formula; space group; system; functional; remark; formation energy [eV]
AgAl; P21/m; neutral Al-on-Ag antisite (site 1 of 2), 32-atom cell, Ag-rich; r²SCAN+rVV10; doubtful: it includes the strain energy of another functional's geometry; 0.40
NiHf2Si2; C2/m, #12; neutral hydrogen in an interstitial position, 30-site supercell, all Δμ = 0 relative to the elemental phases; PET-OMat-S (machine-learned potential); -; -0.33
Al2AgLiS4; I-42m, #121; neutral aluminum-on-silver antisite, 40-site supercell, all Δμ = 0 relative to the elemental phases; PBEsol+D3(BJ); doubtful: it includes the strain energy of another functional's geometry; 1.70
PdPt6Mg; Fm-3m, #225; neutral hydrogen in an interstitial position, 32-site supercell, all Δμ = 0 relative to the elemental phases; DFT-PBEsol; -; 0.28
LiAgAl2Se4; I-42m; neutral Al vacancy, 40-atom cell, from the pure elements; DFT-PBEsol; doubtful; 4.56
PtNb6Ge; Pm-3, #200; neutral germanium vacancy defect, 32-site supercell, all Δμ = 0 relative to the elemental phases; rMS-RPBEl; doubtful: it includes the strain energy of another functional's geometry; 3.81
HfMoAs; P31m; neutral Mo vacancy, 27-atom cell, from the pure elements; r²SCAN+D3(BJ); -; 1.11
HfSiS; P4/nmm, #129; neutral interstitial silicon, 24-site supercell, all Δμ = 0 relative to the elemental phases; DFT (r2SCAN); doubtful; 5.81
TiNbCo6; Fm-3m; neutral H interstitial, 32-atom cell, from the pure elements; optB86b-vdW; doubtful: it includes the strain energy of another functional's geometry; -0.33
TiZrGe4O12; C2, #5; neutral oxygen vacancy defect (site 2 of 6), 36-site supercell, all Δμ = 0 relative to the elemental phases; SevenNet-0 (machine-learned potential); -; 4.39
Al4Pt2RhRu; P4mm, #99; neutral platinum vacancy defect (next to 8 Al, 5 Pt and 1 Ru), 32-site supercell, all Δμ = 0 relative to the elemental phases; DFT (r2SCAN); -; 1.79
SrAgAl6; P4/mmm; neutral Ag vacancy, 32-atom cell, from the pure elements; DFT-PBEsol; -; 1.23